Cd2TeSe (I-42d) / HSE / average volume per atom: 32.0 Å³ per atom